Calculated properties

| compound | symmetry | method | result | measured |
|---|---|---|---|---|
| Br4CeTl | No. 15 | HSE06 | highest Ce on-site moment magnitude within atom-centered spheres 0.98 Bohr magnetons | - |
| GeLiO5U | No. 15 | HSE06 | highest U on-site moment magnitude within atom-centered spheres 0.88 Bohr magnetons | - |
| Li2MnO4Sn | No. 119 | HSE06 | highest Mn on-site moment magnitude within atom-centered spheres 4.18 Bohr magnetons | - |
| CoCs3I5 | No. 62 | HSE06 | highest Co on-site moment magnitude within atom-centered spheres 2.60 Bohr magnetons | - |
| Cl8Mn3Tl2 | No. 12 | HSE06 | highest Mn on-site moment magnitude within atom-centered spheres 4.48 Bohr magnetons | - |
| CaMg2VF8 | Cmmm | HSE06 | highest V on-site moment magnitude within atom-centered spheres 2.28 Bohr magnetons | - |
| Ba3BiFe2O8 | No. 164 | HSE06 | highest Fe on-site moment magnitude within atom-centered spheres 3.59 Bohr magnetons; highest O on-site moment magnitude within atom-centered spheres 0.22 Bohr magnetons | - |
| Br4Cs2F2Rh | No. 139 | HSE06 | highest Rh on-site moment magnitude within atom-centered spheres 0.63 Bohr magnetons | - |
| Cl6KVZn | No. 15 | HSE06 | highest V on-site moment magnitude within atom-centered spheres 1.75 Bohr magnetons | - |
| Cl3CuFTl2 | No. 65 | HSE06 | highest Cu on-site moment magnitude within atom-centered spheres 0.75 Bohr magnetons | - |
| Li2CoBr4 | P2/m | HSE06 | highest Co on-site moment magnitude within atom-centered spheres 2.69 Bohr magnetons | - |
| MnF3 (manganese(III) fluoride) | No. 14 | HSE06 | highest Mn on-site moment magnitude within atom-centered spheres 3.29 Bohr magnetons | MnF3 (monoclinic, C2/c): ordered moment = 4 μB (for Mn, neutron diffraction) |